crystal; space group; case; method; remark; result
MgAg2Cu; I4/mmm; -2.4% biaxial strain in the (110) plane; PBEsol; -; lowest optical phonon at the zone centre (negative if imaginary) 98.99 cm⁻¹
BaY2Se3; P-3m1; on the lattice of BaLa2Se3; r2SCAN; -; lowest optical phonon at the zone centre (negative if imaginary) 62.10 cm⁻¹
InGa5Se5S; Cm; at 3 gigapascals; r²SCAN+D3(BJ); -; lowest optical phonon at the zone centre (negative if imaginary) 55.16 cm⁻¹
Cs2LiAlCl6; Fm-3m; at 0.5 GPa; r²SCAN+D4; -; "lowest optical phonon at the zone centre (negative if imaginary) 64.84 cm⁻¹; mean electronic relative permittivity 2.928; long-wavelength refractive index (mean over directions) 1.711; birefringence (extraordinary less ordinary index) 0.000"
ScPdAuSn; F-43m; -; HSE06; -; lowest optical phonon at the zone centre (negative if imaginary) 69.32 cm⁻¹
kesterite Ag2ZnSiS4; -; -; PBEsol; -; "lowest optical phonon at the zone centre (negative if imaginary) 32.30 cm⁻¹; mean electronic relative permittivity 6.936; long-wavelength refractive index (mean over directions) 2.634"
CsRbMg2Sb2; P4mm; -; PET-OMAD-S (machine-learned potential); -; lowest optical phonon at the zone centre (negative if imaginary) 57.28 cm⁻¹
NaTbO2; I41/amd; +1% biaxial strain in the (001) plane; PET-OMat-S (machine-learned potential); -; lowest optical phonon at the zone centre (negative if imaginary) 82.96 cm⁻¹
KBiO2; C2/c; -; PBEsol; -; "lowest optical phonon at the zone centre (negative if imaginary) 64.18 cm⁻¹; mean electronic relative permittivity 4.391; long-wavelength refractive index (mean over directions) 2.095"
Cs3ReO4; I-42m; -; PBEsol; -; "lowest optical phonon at the zone centre (negative if imaginary) 46.74 cm⁻¹; mean electronic relative permittivity 3.593; long-wavelength refractive index (mean over directions) 1.895"
Mg3ZnTe4; P-43m; -; BLYP; -; lowest optical phonon at the zone centre (negative if imaginary) 59.47 cm⁻¹
Ta3N5; Cmcm; -; PBEsol; -; "lowest optical phonon at the zone centre (negative if imaginary) 84.33 cm⁻¹; mean lattice thermal conductivity at 300 K 13.27 W/(m K); mean lattice thermal conductivity at 300 K with a single isotope of each element 13.27 W/(m K)"
LaZr2Ni; P4/mmm; -; PET-OMat-S (machine-learned potential); -; lowest optical phonon at the zone centre (negative if imaginary) 55.96 cm⁻¹
Sc2HfTe4; Cmmm; +1% biaxial strain in the (001) plane; PBEsol; -; lowest optical phonon at the zone centre (negative if imaginary) 22.55 cm⁻¹
Ga4AlSb5; Imm2; shear strain of +6.75% between the [001] and [010] directions; r2SCAN; -; lowest optical phonon at the zone centre (negative if imaginary) 49.71 cm⁻¹
Mg6SeTe5; R3; biaxial ε∥ = +3%, (10-10) plane; HSE06; -; lowest optical phonon at the zone centre (negative if imaginary) 44.65 cm⁻¹
FeIr2Rh; I-4m2; at 6 gigapascals; PBEsol; -; lowest optical phonon at the zone centre (negative if imaginary) 145.6 cm⁻¹
KN3; R-3m; -; LDA; -; lowest optical phonon at the zone centre (negative if imaginary) 154.6 cm⁻¹
ScTiP; P4/nmm; -; MACE-MPA-0 (machine-learned potential); -; lowest optical phonon at the zone centre (negative if imaginary) 159.2 cm⁻¹
CaZr2Pt3; P4/mmm; -; MACE-MPA-0 (machine-learned potential); -; lowest optical phonon at the zone centre (negative if imaginary) 45.61 cm⁻¹
hexagonal-diamond Ge; P63/mmc; -; GFN1-xTB (tight binding); -; lowest optical phonon at the zone centre (negative if imaginary) 48.97 cm⁻¹
Ga2AlPTe3; Cm; -; PBEsol; -; lowest optical phonon at the zone centre (negative if imaginary) 30.57 cm⁻¹
Ti3Pt4; I4/mmm; -; PBEsol; -; lowest optical phonon at the zone centre (negative if imaginary) 64.82 cm⁻¹
Zn3PdAg; C2/c; lattice fixed to that of Ni3PdAg; PBEsol; -; lowest optical phonon at the zone centre (negative if imaginary) 68.71 cm⁻¹
Nb5Ni; Cmmm; biaxial ε∥ = +2%, (001) plane; r2SCAN; -; lowest optical phonon at the zone centre (negative if imaginary) 94.77 cm⁻¹
Al3B2As5; Imm2; -; PET-OMat-S+D3(BJ) (machine-learned potential); -; lowest optical phonon at the zone centre (negative if imaginary) 75.39 cm⁻¹
InGaSeTe; P3m1; -; MACE-MPA-0+D3(BJ) (machine-learned potential); -; lowest optical phonon at the zone centre (negative if imaginary) 16.30 cm⁻¹
Ti2ZrNi4Sb4; I-42m; +1.5% shear strain between [100] and [001]; r2SCAN; -; lowest optical phonon at the zone centre (negative if imaginary) 103.8 cm⁻¹
Fr2MoCuI6; Fm-3m; at 1 gigapascals; PBEsol; not the ground state; lowest optical phonon at the zone centre (negative if imaginary) 15.90 cm⁻¹
TiSi4C5; I-4; -; HSE06; -; lowest optical phonon at the zone centre (negative if imaginary) 300.1 cm⁻¹
B5N2As3; Imm2; -; HSE06; -; lowest optical phonon at the zone centre (negative if imaginary) 156.0 cm⁻¹
Ga4P3As; P3m1; biaxial ε∥ = -1%, (11-20) plane; PBEsol; -; lowest optical phonon at the zone centre (negative if imaginary) 52.90 cm⁻¹